{"formula": "Cs3Bi", "sg": "P213", "xc": "PBE", "calculated density [g/cm^3]": 4.62, "decomposition energy (negative if stable) [meV atom⁻¹]": 20, "cohesive energy [eV/atom]": 1.50, "experiment": "Cs3Bi (phase not stated): density = 5 g/cm³ (X-ray density)"}
{"formula": "ZnMnWBr7", "sg": "C2/m", "xc": "r2SCAN+U+rVV10", "calculated density [g/cm^3]": 4.90, "decomposition energy (negative if stable) [meV atom⁻¹]": 40}
{"formula": "h-tungsten(VI) oxide", "sg": "P6/mmm", "xc": "PBE", "calculated density [g/cm^3]": 6.29, "decomposition energy (negative if stable) [meV atom⁻¹]": 39, "cohesive energy [eV/atom]": 6.57, "experiment": "WO3 (P21/c): density = 7.16 g/cm³ (specific gravity), cohesive energy = 6.3217 eV per atom (enthalpy of atomisation at 298.15 K)"}
{"formula": "CaRh3B2", "sg": "P6/mmm", "xc": "PBE", "calculated density [g/cm^3]": 7.75, "decomposition energy (negative if stable) [meV atom⁻¹]": -11, "cohesive energy [eV/atom]": 5.89, "Fermi-level density of states [per eV per atom]": 0.19}
{"formula": "Ca2TiReO6", "sg": "P2_1/c", "xc": "r²SCAN", "calculated density [g/cm^3]": 5.95, "cohesive energy [eV/atom]": 6.23}
{"formula": "Ba2CuO2Br2", "sg": "P21/m", "xc": "r2SCAN+rVV10", "calculated density [g/cm^3]": 5.32, "decomposition energy (negative if stable) [meV atom⁻¹]": 55, "cohesive energy [eV/atom]": 4.61}
{"formula": "LaBiOS2", "sg": "C2/m", "case": "no spin", "xc": "PBE", "calculated density [g/cm^3]": 6.02, "cohesive energy [eV/atom]": 4.96}
{"formula": "CoSn", "sg": "P6/mmm", "xc": "PBE", "calculated density [g/cm^3]": 8.61, "decomposition energy (negative if stable) [meV atom⁻¹]": -38, "cohesive energy [eV/atom]": 4.18, "Fermi-level density of states [per eV per atom]": 0.49}
{"formula": "MgFeBr4", "sg": "R-3m", "xc": "r2SCAN+rVV10", "calculated density [g/cm^3]": 4.30, "decomposition energy (negative if stable) [meV atom⁻¹]": 3, "cohesive energy [eV/atom]": 3.31}
{"formula": "BaCaGe", "sg": "Pnma", "xc": "r2SCAN+rVV10", "calculated density [g/cm^3]": 4.22, "decomposition energy (negative if stable) [meV atom⁻¹]": -36, "cohesive energy [eV/atom]": 3.57}
{"formula": "MnCoGe", "sg": "P-62m", "xc": "r²SCAN", "calculated density [g/cm^3]": 7.86, "cohesive energy [eV/atom]": 4.18, "Fermi-level density of states [per eV per atom]": 0.268}
{"formula": "LiSn2N3", "sg": "Cmc2_1", "xc": "r²SCAN", "calculated density [g/cm^3]": 5.62, "cohesive energy [eV/atom]": 3.87}